Q: What does r2SCAN give for Sc2Hf3N4 (P-3m1) (face: (0 0 1), rich: N)?
A: The γ_(001) (most stable termination, N-rich limit) is 2.28 J/m2 and the Φ_(001) for the lowest-energy termination at the N-rich limit is 4.34 eV.